DFT results

- Ba2ZnThTe5 (Cmc21): r2SCAN+rVV10 quadrupole coupling size (Th) 997 MHz, highest NQR line (Th) 287 MHz
- MgCoPd6 (P4/mmm, no. 123): r²SCAN nearest neighbours (Co–Pd) 2.72 Å, nearest neighbours (Pd–Pd) 2.72 Å, nearest neighbours (Mg–Pd) 2.73 Å